Computed values

Formula & Space group & System & Method & Remark & E$_{form}$ [eV atom⁻¹] & expt. \\
\hline
NbW3S4Se4 & Cm & - & DFT (PBE) & doubtful: it includes the strain energy of another functional's geometry & -0.73 & - \\
orthorhombic Ta$_3$WMo$_2$ intermetallic & Amm2, No. 38 & - & r2SCAN meta-GGA & - & -0.09 & - \\
orthorhombic ordered InSe$_{0.5}$S$_{0.5}$ & Pmn2$_1$, No. 31 & - & DFT (PBE) & - & -0.49 & - \\
cubic ordered Al$_{0.25}$Ga$_{0.75}$P & P-43m, No. 215 & - & revPBE & doubtful: it includes the strain energy of another functional's geometry & -0.48 & - \\
TaNbPdS6 & - & sheet & SevenNet-0 (machine-learned potential) & - & -0.82 & - \\
orthorhombic ordered W$_{0.5}$Mo$_{0.5}$Si$_2$ & Cmmm, No. 65 & - & MACE-MPA-0 (machine-learned potential) & - & -0.44 & - \\
hexagonal LiAg$_3$ intermetallic & P6$_3$/mmc, No. 194 & - & PET-MAD-S 1.6 (machine-learned potential) & - & -0.11 & - \\
monoclinic titanium tin sulfide (TiSn$_2$S$_6$) & C2/m, No. 12 & - & r2SCAN meta-GGA & doubtful: it includes the strain energy of another functional's geometry & -0.78 & - \\
hexagonal ordered MgS$_{0.25}$Se$_{0.75}$ & P-6m2, No. 187 & - & DFT-LDA & doubtful: it includes the strain energy of another functional's geometry & -1.28 & - \\
monoclinic ordered In$_{0.25}$Ga$_{0.5}$Al$_{0.25}$Sb$_{0.5}$As$_{0.5}$ & Cm, No. 8 & - & PET-OMAD-S (machine-learned potential) & - & -0.18 & - \\
monoclinic BeCd$_2$ intermetallic & C2/c, No. 15 & - & DFT (PBEsol) & - & 0.24 & - \\
trigonal copper hafnium phosphide (Cu$_2$HfP$_2$) & P-3m1, No. 164 & - & DFT-LDA & doubtful: it includes the strain energy of another functional's geometry & -0.68 & - \\
In2Ga3As5 & C2 & - & AM05 & doubtful: it includes the strain energy of another functional's geometry & -0.29 & - \\
Sn3PtS2Se6 & - & sheet & DFT (PBEsol) & - & -0.37 & - \\
tetragonal AgCl$_2$Cs & - & - & DFT (PBE) & - & -1.27 & - \\
zinc-blende AlAs & - & - & r2SCAN meta-GGA & doubtful: it includes the strain energy of another functional's geometry & -0.63 & formation enthalpy -28 kcal/mol \\
WMo2Si6 & C222 & - & DFT (PBE) & doubtful: it includes the strain energy of another functional's geometry & -0.39 & - \\
hexagonal palladium nickel silicide (PdNiSi) & P-62m, No. 189 & - & r2SCAN meta-GGA & - & -0.61 & - \\
monoclinic Bi$_4$SSb$_2$Te$_8$ & C2/m, No. 12 & - & rVV10 & - & -0.22 & - \\
tetragonal ordered Sn$_{0.125}$Si$_{0.375}$Ge$_{0.5}$ & I-42m, No. 121 & - & DFT (PBEsol) & - & 0.04 & - \\
Ag4Zn2Si2S5O3 & P1 & - & DFT (PBEsol) & - & -0.86 & - \\
ZrRuSi & P-62m & - & MACE-MPA-0 (machine-learned potential) & - & -0.95 & - \\
ordered Zr$_{1.5}$Ti$_{0.5}$Te$_2$P & - & 2D slab & DFT (PBEsol) & - & -1.09 & - \\
trigonal Ni$_2$PS$_6$Sb & P31m, No. 157 & 2D slab, layer count 1 & SevenNet-l3i5 (machine-learned potential) & doubtful: it includes the strain energy of another functional's geometry & -0.18 & - \\